Simulation summary

* antipolar orthorhombic Pbca HfO$_2$ with cation fractions of 6.25% scandium and 3.12% tungsten, unstressed, disorder represented by a single Hf$_{29}$Sc$_2$WO$_{64}$ quasirandom cell: HSE06 on r²SCAN+rVV10 geometries (remark: not checked against measurements) highest occupied energy level vs. that of the polar Pca2_1 polymorph, aligned on the anions -0.13 eV, conduction-band-minimum shift from the polar Pca21 phase's value, anion-aligned -0.09 eV
* yttrium and vanadium co-doped HfO$_2$, monoclinic P21/c polymorph, 9.38% and 9.38% of cation sites respectively, unstressed, disorder represented by a single Hf$_{26}$Y$_3$V$_3$O$_{64}$ quasirandom cell: HSE06 on r²SCAN+rVV10 geometries (remark: not checked against measurements) highest occupied energy level vs. that of the polar Pca2_1 polymorph, aligned on the anions 0.12 eV, conduction-band-minimum shift from the polar Pca21 phase's value, anion-aligned 0.02 eV
* HfO$_2$, tetragonal, S.G. P42/nmc, cation sites 6.25% Al and 3.12% W, unstressed, disorder represented by a single Hf$_{29}$Al$_2$WO$_{64}$ quasirandom cell: HSE06 on r²SCAN+rVV10 geometries (remark: not checked against measurements; the tetragonal cell is distorted, and is tetragonal only on average) highest occupied energy level vs. that of the polar Pca2_1 polymorph, aligned on the anions -0.13 eV, conduction-band-minimum shift from the polar Pca21 phase's value, anion-aligned 0.11 eV
* tetragonal (P42/nmc) ZrO2 with Ge on 6.25% of the cation sites and Sn on 6.25% of the cation sites, stress-free, one quasi-random Zr28Ge2Sn2O64 cell: HSE06 on r²SCAN+rVV10 geometries (remark: not checked against measurements) highest occupied energy level vs. that of the polar Pca2_1 polymorph, aligned on the anions -0.03 eV, conduction-band-minimum shift from the polar Pca21 phase's value, anion-aligned -0.30 eV
* antipolar orthorhombic (Pbca) Hf0.5Zr0.5O2 with Ba on 3.12% of the cation sites and W on 3.12% of the cation sites, stress-free, one quasi-random Hf15Zr15BaWO64 cell: HSE06 on r²SCAN+rVV10 geometries (remark: not checked against measurements) highest occupied energy level vs. that of the polar Pca2_1 polymorph, aligned on the anions 0.13 eV, conduction-band-minimum shift from the polar Pca21 phase's value, anion-aligned -0.06 eV
* tetragonal P42/nmc Hf$_{0.5}$Zr$_{0.5}$O$_2$ co-doped with Al on 6.25% of cation sites and F on 3.12% of anion sites, unstressed, disorder represented by a single Hf$_{15}$Zr$_{15}$Al$_2$O$_{62}$F$_2$ quasirandom cell: HSE06 on r²SCAN+rVV10 geometries (remark: not checked against measurements) highest occupied energy level vs. that of the polar Pca2_1 polymorph, aligned on the anions -0.06 eV, conduction-band-minimum shift from the polar Pca21 phase's value, anion-aligned 0.03 eV
* magnesium and tungsten co-doped HfO$_2$, monoclinic P21/c polymorph, 3.12% and 3.12% of cation sites respectively, unstressed, disorder represented by a single Hf$_{30}$MgWO$_{64}$ quasirandom cell: HSE06 on r²SCAN+rVV10 geometries (remark: not checked against measurements) highest occupied energy level vs. that of the polar Pca2_1 polymorph, aligned on the anions 0.01 eV, conduction-band-minimum shift from the polar Pca21 phase's value, anion-aligned -0.11 eV
* orthorhombic HfO$_2$ (Pbcn, nonpolar) doped with 6.25 cation% Al and 3.12 anion% H, unstressed, disorder represented by a single Hf$_{30}$Al$_2$O$_{62}$H$_2$ quasirandom cell: HSE06 on r²SCAN+rVV10 geometries (remark: not checked against measurements) highest occupied energy level vs. that of the polar Pca2_1 polymorph, aligned on the anions -0.15 eV, conduction-band-minimum shift from the polar Pca21 phase's value, anion-aligned 0.24 eV
* (Sr,Mo)-codoped HfO$_2$ in the non-polar Pbcn phase, with Sr on 6.25% and Mo on 6.25% of cation sites, unstressed, disorder represented by a single Hf$_{28}$Sr$_2$Mo$_2$O$_{64}$ quasirandom cell: HSE06 on r²SCAN+rVV10 geometries (remark: not checked against measurements) highest occupied energy level vs. that of the polar Pca2_1 polymorph, aligned on the anions -0.22 eV, conduction-band-minimum shift from the polar Pca21 phase's value, anion-aligned 0.23 eV
* ZrO$_2$, tetragonal, S.G. P42/nmc, cation sites 6.25% Sr and 12.5% Nb, unstressed, disorder represented by a single Zr$_{26}$Nb$_4$Sr$_2$O$_{64}$ quasirandom cell: HSE06 on r²SCAN+rVV10 geometries (remark: not checked against measurements; the tetragonal cell is distorted, and is tetragonal only on average) highest occupied energy level vs. that of the polar Pca2_1 polymorph, aligned on the anions 0.00 eV, conduction-band-minimum shift from the polar Pca21 phase's value, anion-aligned 0.19 eV
* tetragonal P42/nmc Hf$_{0.5}$Zr$_{0.5}$O$_2$ with Ag substituting 6.25% of the cation sites and charge-compensating vacancies on 4.69% of the O sites, unstressed, disorder represented by a single Hf$_{15}$Zr$_{15}$Ag$_2$O$_{61}$ quasirandom cell: HSE06 on r²SCAN+rVV10 geometries (remark: not checked against measurements; the tetragonal cell is distorted, and is tetragonal only on average) highest occupied energy level vs. that of the polar Pca2_1 polymorph, aligned on the anions -0.04 eV, conduction-band-minimum shift from the polar Pca21 phase's value, anion-aligned 0.64 eV
* antipolar orthorhombic Pbca HfO$_2$ with cation fractions of 6.25% strontium and 6.25% tungsten, unstressed, disorder represented by a single Hf$_{28}$Sr$_2$W$_2$O$_{64}$ quasirandom cell: HSE06 on r²SCAN+rVV10 geometries (remark: not checked against measurements) highest occupied energy level vs. that of the polar Pca2_1 polymorph, aligned on the anions 0.08 eV, conduction-band-minimum shift from the polar Pca21 phase's value, anion-aligned -0.14 eV
* antipolar orthorhombic (Pbca) HfO$_2$ doped with 6.25 cat.% Tm, charge-compensated by oxygen vacancies on 1.56% of the O sites, unstressed, disorder represented by a single Hf$_{30}$Tm$_2$O$_{63}$ quasirandom cell: HSE06 on r²SCAN+rVV10 geometries (remark: not checked against measurements; 4f levels left out) highest occupied energy level vs. that of the polar Pca2_1 polymorph, aligned on the anions -0.13 eV, conduction-band-minimum shift from the polar Pca21 phase's value, anion-aligned 0.37 eV